Calculated properties

rhombohedral BiS2Tl in R-3m; a search for surface states (r2SCAN) (remark: a narrow gap among heavy atoms, without spin-orbit coupling); computed reach of empty surface states into the gap 0.00 eV; computed reach of filled surface states into the gap 0.00 eV; computed part of the gap that surface states fill 0.00 eV
triclinic F48MgRu8Sr7 in P1; hybrid DFT (HSE06); computed least direct gap 2.44 eV
stannite CdCu2GeTe4; DFT (r2SCAN); density 5.96 g/cm³; energy above competing phases 12 meV/atom; cohesive energy 2.96 eV/atom [experimental value: density = 6.05 g/cm³ (tetragonal)]
Rb2Pb2Se3 in P21/c; DFT (r2SCAN); electronic permittivity by r2SCAN 6.41
CaZn2F6 in Pbcn, ion: Mn2+, site: Ca; r2SCAN+U, scaled to measurement; energy of Mn²⁺'s emission from r2SCAN+U 2.242 eV
orthorhombic CCaO5Te in Pbca; r2SCAN+rVV10; formation energy -1.99 eV/atom
orthorhombic O4WY in Cmmm; r2SCAN+U; magnetic moment 0.00 μB/atom
monoclinic Sc5Te8(11-1) surface in C2/m; DFT (r2SCAN); adsorption energy of H by r2SCAN -0.12 eV